* N_Si near the interface of 4H-SiC(11-20) capped with nitrided SiO₂, 2.3 Å into the 4H-SiC from interface 1: HISS (remark: one site in one model; includes a wider rearrangement of the stack; the same calculation in HSE06 missed its lab check) position of the +1/0 charge transition level relative to the valence-band maximum of 4H-SiC 1.99 eV